Calculated properties

With G0W0@ωB97X-D3(BJ)//ωB97X-D3(BJ), we obtain for gaseous SbOF3 (name: trifluorooxoantimony) (remark: not checked against measurements) an EB of occupied level 2 (numbered from the HOMO, degenerate levels grouped) of 14.5 eV, an EB of occupied level 3 (numbered from the HOMO, degenerate levels grouped) of 16.4 eV, an EB of occupied level 4 (numbered from the HOMO, degenerate levels grouped) of 16.9 eV, an EB of occupied level 5 (numbered from the HOMO, degenerate levels grouped) of 17.5 eV, an EB of occupied level 6 (numbered from the HOMO, degenerate levels grouped) of 18.2 eV and an EB of occupied level 7 (numbered from the HOMO, degenerate levels grouped) of 21.2 eV.
With G0W0@ωB97X-D3(BJ)//ωB97X-D3(BJ), we obtain for gaseous Sn(SiH3)2 (name: bis(silyl)tin) (remark: not checked against measurements) an EB of occupied level 2 (numbered from the HOMO, degenerate levels grouped) of 9.1 eV, an EB of occupied level 3 (numbered from the HOMO, degenerate levels grouped) of 12.2 eV, an EB of occupied level 4 (numbered from the HOMO, degenerate levels grouped) of 12.6 eV, an EB of occupied level 5 (numbered from the HOMO, degenerate levels grouped) of 14.3 eV, an EB of occupied level 6 (numbered from the HOMO, degenerate levels grouped) of 17.3 eV and an EB of occupied level 7 (numbered from the HOMO, degenerate levels grouped) of 18.1 eV.
Calculations on gaseous InH(OMe)2 (name: hydridodimethoxoindium) with G0W0@ωB97X-D3(BJ)//ωB97X-D3(BJ) (remark: not checked against measurements) yield an EB of occupied level 2 (numbered from the HOMO, degenerate levels grouped) of 10.1 eV, an EB of occupied level 3 (numbered from the HOMO, degenerate levels grouped) of 10.3 eV, an EB of occupied level 4 (numbered from the HOMO, degenerate levels grouped) of 10.7 eV, an EB of occupied level 5 (numbered from the HOMO, degenerate levels grouped) of 12.8 eV, an EB of occupied level 6 (numbered from the HOMO, degenerate levels grouped) of 14.1 eV and an EB of occupied level 7 (numbered from the HOMO, degenerate levels grouped) of 14.5 eV.
With G0W0@ωB97X-D3(BJ)//ωB97X-D3(BJ), we obtain for gaseous Te(OH)(OiPr) (name: hydroxo(isopropoxo)tellurium) (remark: not checked against measurements) an EB of occupied level 2 (numbered from the HOMO, degenerate levels grouped) of 10.6 eV, an EB of occupied level 3 (numbered from the HOMO, degenerate levels grouped) of 10.9 eV, an EB of occupied level 4 (numbered from the HOMO, degenerate levels grouped) of 12.2 eV, an EB of occupied level 5 (numbered from the HOMO, degenerate levels grouped) of 12.7 eV, an EB of occupied level 6 (numbered from the HOMO, degenerate levels grouped) of 12.9 eV and an EB of occupied level 7 (numbered from the HOMO, degenerate levels grouped) of 13.5 eV.
With G0W0@ωB97X-D3(BJ)//ωB97X-D3(BJ), we obtain for gaseous TeH(tBu) (name: (tert-butyl)hydridotellurium) (remark: not checked against measurements) an EB of occupied level 2 (numbered from the HOMO, degenerate levels grouped) of 9.9 eV, an EB of occupied level 3 (numbered from the HOMO, degenerate levels grouped) of 11.7 eV, an EB of occupied level 4 (numbered from the HOMO, degenerate levels grouped) of 12.2 eV, an EB of occupied level 5 (numbered from the HOMO, degenerate levels grouped) of 13.4 eV, an EB of occupied level 6 (numbered from the HOMO, degenerate levels grouped) of 14.0 eV and an EB of occupied level 7 (numbered from the HOMO, degenerate levels grouped) of 15.4 eV.